hydroxylated monoclinic ZrO2(-111) slab carrying 4.5 bridging OH groups per square nanometer, band of the symmetric Mo-O stretch of O bonded to Mo and Zr (one mode per cell) at the reacting site after the step O-H* + MoO2Cl2 → O-MoO2Cl* + HCl, A_cell = 1.3 nm² by GGA-PBEsol (remark: not checked against measurements; the product may have lower forms) => out-of-plane IR intensity per cell 46 km/mol
reaction of HfI4 with HCOOH to form Hf(HCOO)I3 and HI in the gas phase by r2SCAN-D4//ωB97X-D3(BJ) (remark: the same calculation in ωB97M-V missed its lab check on transition metals' reaction enthalpies) => enthalpy change of the reaction at 298 K -13.4 kJ/mol